Calculated properties

BEEF-vdW, on RPBE's structures gives a (130)-oriented surface of orthorhombic B3CoMo3 (Cmcm, no. 63) an adsorption energy of H by BEEF-vdW of -0.74 eV, an adsorption energy of CO by BEEF-vdW of -1.88 eV and an adsorption energy of H less that of CO by BEEF-vdW of 1.15 eV.

BEEF-vdW, on RPBE's structures gives a (131)-oriented surface of orthorhombic BReW (Fmmm, no. 69) an adsorption energy of H by BEEF-vdW of -0.50 eV, an adsorption energy of CO by BEEF-vdW of -1.92 eV and an adsorption energy of H less that of CO by BEEF-vdW of 1.42 eV.

BEEF-vdW, on RPBE's structures predicts that a (001)-oriented surface of tetragonal AsCu2 (P4/nmm, no. 129) (slab: large) has an adsorption energy of H by BEEF-vdW of 0.38 eV, an adsorption energy of O by BEEF-vdW of 0.99 eV and an adsorption energy of H less that of O by BEEF-vdW of -0.61 eV.

BEEF-vdW, on RPBE's structures gives the (10-10) surface of Nb3S4 (P63/m) an adsorption energy of H by BEEF-vdW of -0.86 eV, an adsorption energy of CO by BEEF-vdW of -1.97 eV and an adsorption energy of H less that of CO by BEEF-vdW of 1.10 eV.

BEEF-vdW, on RPBE's structures predicts that a (130)-oriented surface of orthorhombic AsOV3 (Cmcm, no. 63) (slab: large) has an adsorption energy of H by BEEF-vdW of -0.43 eV.

BEEF-vdW, on RPBE's structures predicts that a (10-11)-oriented surface of hexagonal Ga5Ta6 (P63/mmc, no. 194) has an adsorption energy of H by BEEF-vdW of -0.91 eV.

BEEF-vdW, on RPBE's structures gives a (110)-oriented surface of tetragonal Cu8Sn (I4/mmm, no. 139) (remark: relaxed again to a volume 8% larger than its try's) an adsorption energy of H by BEEF-vdW of 0.09 eV.

BEEF-vdW, on RPBE's structures predicts that a (111)-oriented surface of fcc iridium (Fm-3m, no. 225) has an adsorption energy of H by BEEF-vdW of -0.27 eV, an adsorption energy of O by BEEF-vdW of 0.69 eV and an adsorption energy of H less that of O by BEEF-vdW of -0.96 eV.

BEEF-vdW, on RPBE's structures gives a (301)-oriented surface of tetragonal Pt8Re (I4/mmm, no. 139) an adsorption energy of H by BEEF-vdW of -0.35 eV, an adsorption energy of S by BEEF-vdW of -2.16 eV and an adsorption energy of H less that of S by BEEF-vdW of 1.81 eV.

BEEF-vdW, on RPBE's structures gives a (111)-oriented surface of cubic CNi2Ta4 (Fd-3m, no. 227) an adsorption energy of H by BEEF-vdW of -0.88 eV.

BEEF-vdW, on RPBE's structures predicts that the (110) surface of W2Al (I4/mmm) (slab: large) has an adsorption energy of H by BEEF-vdW of -0.69 eV.

BEEF-vdW, on RPBE's structures predicts that the (0001) surface of Ti8C4N (R-3m) (slab: large) has an adsorption energy of H by BEEF-vdW of -1.29 eV.